- CuCoHf4 (space group P4/mmm): DFT-r2SCAN reflectivity at 450 nm 52 %, reflectivity at 550 nm 53 %, reflectivity at 633 nm 53 %, reflectivity at 650 nm 53 %
- Ga4IrRu2Sr (space group R-3m): DFT-r2SCAN reflectivity at 450 nm 43 %, reflectivity at 550 nm 46 %, reflectivity at 633 nm 46 %, reflectivity at 650 nm 47 %
- Mo2Sc5C7 (space group Cmmm): DFT-r2SCAN reflectivity at 450 nm 45 %, reflectivity at 550 nm 44 %, reflectivity at 633 nm 41 %, reflectivity at 650 nm 41 %
- Co2CaCP (space group Cmcm): DFT-r2SCAN reflectivity at 450 nm 53 %, reflectivity at 550 nm 49 %, reflectivity at 633 nm 49 %, reflectivity at 650 nm 49 %
- La2Cu4Ga3Al (space group P-4m2): DFT-r2SCAN reflectivity at 450 nm 47 %, reflectivity at 550 nm 52 %, reflectivity at 633 nm 51 %, reflectivity at 650 nm 53 %
- Pd2SrSi2 (space group I4/mmm): DFT-r2SCAN reflectivity at 450 nm 36 %, reflectivity at 550 nm 55 %, reflectivity at 633 nm 67 %, reflectivity at 650 nm 66 %
- SnNaS2 (space group R-3m): DFT-r2SCAN reflectivity at 450 nm 30 %, reflectivity at 550 nm 25 %, reflectivity at 633 nm 20 %, reflectivity at 650 nm 19 %
- In4AgRh5 (space group P4/mmm): DFT-r2SCAN reflectivity at 450 nm 48 %, reflectivity at 550 nm 52 %, reflectivity at 633 nm 54 %, reflectivity at 650 nm 54 %
- InZn5Sr2 (space group Cmcm): DFT-r2SCAN reflectivity at 450 nm 52 %, reflectivity at 550 nm 66 %, reflectivity at 633 nm 67 %, reflectivity at 650 nm 66 %
- Sc4GeCSb (space group Cmcm): DFT-r2SCAN reflectivity at 450 nm 40 %, reflectivity at 550 nm 44 %, reflectivity at 633 nm 43 %, reflectivity at 650 nm 42 %
- Al3InPt2Sc2 (space group Cm): DFT-r2SCAN reflectivity at 450 nm 48 %, reflectivity at 550 nm 53 %, reflectivity at 633 nm 55 %, reflectivity at 650 nm 56 %
- Al11Sr3 (space group Immm): DFT-r2SCAN reflectivity at 450 nm 66 %, reflectivity at 550 nm 63 %, reflectivity at 633 nm 62 %, reflectivity at 650 nm 61 %
- Bi3PtTe (space group P21/m): r2SCAN+rVV10 reflectivity at 450 nm 63 %, reflectivity at 550 nm 59 %, reflectivity at 633 nm 62 %, reflectivity at 650 nm 62 %
- In3Au5 (space group Cmmm): DFT-r2SCAN reflectivity at 450 nm 76 %, reflectivity at 550 nm 78 %, reflectivity at 633 nm 80 %, reflectivity at 650 nm 80 %
- PdRh2Nb2 (space group C2/m): DFT-r2SCAN reflectivity at 450 nm 59 %, reflectivity at 550 nm 60 %, reflectivity at 633 nm 60 %, reflectivity at 650 nm 60 %
- Ca8RhAg2 (space group C2/m): DFT-r2SCAN reflectivity at 450 nm 55 %, reflectivity at 550 nm 60 %, reflectivity at 633 nm 61 %, reflectivity at 650 nm 62 %
- La2IrGa7 (space group P-4m2): DFT-r2SCAN reflectivity at 450 nm 55 %, reflectivity at 550 nm 63 %, reflectivity at 633 nm 65 %, reflectivity at 650 nm 64 %
- SnNi2Sr (space group P63/mmc): DFT-r2SCAN reflectivity at 450 nm 44 %, reflectivity at 550 nm 48 %, reflectivity at 633 nm 43 %, reflectivity at 650 nm 44 %
- ScMgAg2 (space group P4/mmm): DFT-r2SCAN reflectivity at 450 nm 48 %, reflectivity at 550 nm 55 %, reflectivity at 633 nm 52 %, reflectivity at 650 nm 52 %
- AlCuPt3 (space group Cmcm): DFT-r2SCAN reflectivity at 450 nm 52 %, reflectivity at 550 nm 57 %, reflectivity at 633 nm 62 %, reflectivity at 650 nm 63 %
- Ga3RuY (space group Pm-3m): DFT-r2SCAN reflectivity at 450 nm 50 %, reflectivity at 550 nm 55 %, reflectivity at 633 nm 55 %, reflectivity at 650 nm 56 %
- AuCu3-type Sn3U: DFT-r2SCAN reflectivity at 450 nm 63 %, reflectivity at 550 nm 67 %, reflectivity at 633 nm 67 %, reflectivity at 650 nm 67 %
- AlCr3Nb2 (space group R-3m): DFT-r2SCAN reflectivity at 450 nm 57 %, reflectivity at 550 nm 61 %, reflectivity at 633 nm 61 %, reflectivity at 650 nm 61 %
- Y5TaRu6 (space group Immm): DFT-r2SCAN reflectivity at 450 nm 39 %, reflectivity at 550 nm 46 %, reflectivity at 633 nm 48 %, reflectivity at 650 nm 48 %
- InPt2Sc6 (space group Immm): DFT-r2SCAN reflectivity at 450 nm 45 %, reflectivity at 550 nm 51 %, reflectivity at 633 nm 55 %, reflectivity at 650 nm 56 %
- Ca2Rh4CuAs3 (space group P-4m2): DFT-r2SCAN reflectivity at 450 nm 53 %, reflectivity at 550 nm 50 %, reflectivity at 633 nm 53 %, reflectivity at 650 nm 54 %
- Sn4Ag2Y3 (space group C2/m): DFT-r2SCAN reflectivity at 450 nm 50 %, reflectivity at 550 nm 50 %, reflectivity at 633 nm 51 %, reflectivity at 650 nm 51 %
- Pt3Ag3Te8 (space group R-3m): r2SCAN+rVV10 reflectivity at 450 nm 42 %, reflectivity at 550 nm 44 %, reflectivity at 633 nm 45 %, reflectivity at 650 nm 45 %
- InAgLa (space group P-6m2): DFT-r2SCAN reflectivity at 450 nm 42 %, reflectivity at 550 nm 59 %, reflectivity at 633 nm 60 %, reflectivity at 650 nm 59 %
- AlGa12Zn7 (space group R-3): DFT-r2SCAN reflectivity at 450 nm 85 %, reflectivity at 550 nm 85 %, reflectivity at 633 nm 84 %, reflectivity at 650 nm 84 %
- MgYbGe (space group Pnma): DFT-r2SCAN reflectivity at 450 nm 54 %, reflectivity at 550 nm 50 %, reflectivity at 633 nm 50 %, reflectivity at 650 nm 49 %
- InCu2LaGe (space group P4/nmm): DFT-r2SCAN reflectivity at 450 nm 45 %, reflectivity at 550 nm 48 %, reflectivity at 633 nm 48 %, reflectivity at 650 nm 48 %